DFT results

r2SCAN+rVV10 gives RaRhCuH6 (space group P63/m) a cell volume per atom of 11.2 Å³/atom. r2SCAN+rVV10 gives AlHTe (space group P3m1, #156) a cell volume per atom of 20.7 Å³/atom. r2SCAN+rVV10 predicts that KNbO2 (space group P6_3/mmc, #194) has a cell volume per atom of 12.5 Å³/atom. r2SCAN+rVV10 gives ZnGaTe2I (space group C2221) a cell volume per atom of 31.5 Å³/atom. r2SCAN+rVV10 gives Ta2O4Se (space group I41/amd) (no spin) a cell volume per atom of 14.1 Å³/atom. r2SCAN+U predicts that In2Mg2O5 (space group C2/c, #15) (spin polarization neglected) has a cell volume per atom of 11.4 Å³/atom. r²SCAN gives magnesium selenide (space group P4_2/mmc, #131) a cell volume per atom of 25.7 Å³/atom. r2SCAN+U predicts that Co3MnO4 (space group Pmn21) has a cell volume per atom of 12.3 Å³/atom.